formula & space group & system & method & result \\
\hline
V8Mo3 & C2/m & - & PET-MAD-S 1.6 (machine-learned potential) & softest optical mode frequency at q = 0 (negative if unstable) 161.7 cm-1 \\
Sr3Fe2O7 & I4/mmm & C substituting for O (site 1 of 3), 1 in 28 & DFT-PBEsol & density of states within about 0.4 eV of the Fermi energy 0.256 states/eV per atom; cell spin magnetic moment 22.52 μB; highest spin moment of any atom 2.584 μB \\